* BaCu2SnS4 (space group P3121), (10-13) surface: r2SCAN meta-GGA (remark: may be polar) specific surface energy 0.55 J/m^2
* monoclinic Ga2MgTe2Se2 (space group C2): HSEsol volume per atom 28.1 Å3/atom
* hexagonal Ni5Ge2 (space group P63cm): DFT (PBEsol) computed bandgap 0.00 eV
* orthorhombic Pt2PdZnO6 (space group Cmmm), (021) slab: r2SCAN meta-GGA IP 6.21 eV
* GdHg2 (space group P6/mmm), (10-11) surface: r2SCAN meta-GGA non-dissociative NH3 adsorption energy with the r2SCAN functional -1.10 eV
* monoclinic WPb2O5 (space group C2/m), neutral vacant Pb site: r²SCAN+rVV10 change in net magnetic moment per vacancy 0.00 μB
* In2SnTe (space group I-42d): r2SCAN meta-GGA total magnetic moment per atom 0.00 Bohr magnetons per atom
* cubic NbFeBa2O6 (space group Fm-3m): r2SCAN meta-GGA total magnetic moment per atom 0.00 Bohr magnetons per atom
* orthorhombic ScSbS3 (space group Pnma), (001) slab: r²SCAN+rVV10 IP 6.06 eV
* cubic YGd3O6 (space group Ia-3): r2SCAN meta-GGA site magnetic moment (max.) 6.85 μB, μ_0M_s 0.00 T, magnetic energy difference ΔE = E_other − EFM (lowest-energy other order) -4 meV per magnetic atom
* monoclinic SnTe3 (space group P21/m): r2SCAN meta-GGA D_calc 5.90 g/cc, decomposition energy ΔEd (compound minus competing phases) 62 meV atom⁻¹, cohesive energy per atom 2.58 eV atom⁻¹, total DOS at the Fermi energy 0.04 per eV per atom
* orthorhombic Zn3MgO4 (space group Pmc21), (010) slab: r2SCAN meta-GGA specific surface energy 1.12 J/m^2
* orthorhombic Al2InY2 (space group Cmmm): r2SCAN meta-GGA total magnetic moment per atom 0.00 Bohr magnetons per atom
* monoclinic Nb36MgSr5O96 (space group C2): r2SCAN meta-GGA D_calc 4.99 g/cc, decomposition energy ΔEd (compound minus competing phases) 26 meV atom⁻¹, cohesive energy per atom 6.68 eV atom⁻¹
* cubic In2CdS4 (space group Fd-3m): HSE06 hybrid DFT computed bandgap 2.21 eV [lab value: band gap = 2.3 eV (spinel)]
* orthorhombic Sc2Se2S (space group Fddd): G0W0 from r²SCAN (with r²SCAN's spin-orbit coupling added) computed direct QP gap (G₀W₀+SOC) 1.95 eV, computed difference between the direct and fundamental band gaps (G0W0+SOC) 0.03 eV
* orthorhombic GaV4C2 (space group Cmcm): r2SCAN meta-GGA bulk modulus B0 217 GPa
* CsHoSiS4 (space group P212121): r2SCAN meta-GGA (remark: 4f moments left out) total magnetic moment per atom 0.00 Bohr magnetons per atom
* monoclinic ZnCu2GeSeS3 (space group Cm), (001) slab: r2SCAN meta-GGA specific surface energy 0.46 J/m^2
* triclinic WIrSb4C6O6F26 (space group P1): HSE06 hybrid DFT computed bandgap 1.96 eV
* rhombohedral Y2SrO (space group R-3m): r2SCAN meta-GGA modulus of rigidity (G) 24 GPa, tensile modulus 61 GPa
* tetragonal Ga2Cu2Tb (space group P4/nmm): r2SCAN meta-GGA bulk modulus B0 106 GPa
* Cu2ZnSiTe3S (space group Cm), Cr on Si's site: the study of a defect (r²SCAN, along one configuration coordinate) full width at half-maximum (FWHM) of the defect-related PL band at room temperature 0.17 eV
* orthorhombic RhNi2Nd2 (space group Cmce), (001) slab, slab: large: r2SCAN meta-GGA r²SCAN ΔE_ads(H) -0.935 eV